Q: What does r2SCAN shifted to the HSE06 gap give for Na<sub>6</sub>O<sub>5</sub>PI (space group #216)?
A: The long-wavelength index of refraction is 1.61, the electronic dielectric constant is 2.60, the refractive index at 589 nm is 1.64, the Abbe value is 34, the direct absorption onset at α = 1 μm⁻¹ is 4.16 eV and the theoretical E<sub>onset</sub> − E<sub>g</sub> is 0.10 eV.

Task: estimate the r²SCAN result for ordered Sc<sub>2</sub>Mg<sub>0.5</sub>Zn<sub>2.5</sub> (space group #123).
Answer: bandwidth of hyperbolic dispersion 0.00 eV and mean ε2 over 800–2500 nm (interband only, no Drude term) 29

Q: What does r²SCAN give for AuMg<sub>3</sub>Ba<sub>4</sub> (space group #123) (remark: metallic, and in good metals electrons carry most of the heat)?
A: The bulk/shear modulus ratio is 1.84, the longitudinal wave speed c<sub>L</sub> is 2.81 km s⁻¹, the S-wave velocity V<sub>S</sub> is 1.58 km s⁻¹, the Debye sound velocity v<sub>D</sub> is 1.76 km s⁻¹, the Debye temperature is 154 K and the κ<sub>L</sub>,min is 0.29 W/m-K.

Q: What does r²SCAN give for Ba3In2O5Cl2 (space group I4/mmm)?
A: The energy spacing of the two uppermost valence bands is 0.00 eV.